Computed values

Task: estimate the HSE06 result for m-Hf0.5Zr0.5O2 (space group P21/c) with substitutional Al at 3.12% and Gd at 3.12% of cation sites plus charge-compensating vacancies at 1.56% of O sites (zero external stress, random alloy modelled by one Hf15Zr15AlGdO63 SQS).
Answer: direction-averaged clamped-strain static permittivity 18.2, smallest principal static relative permittivity, strain-clamped 15.7, median principal value of the static relative permittivity tensor, constant strain 19.0 and largest principal static relative permittivity ε^S 19.8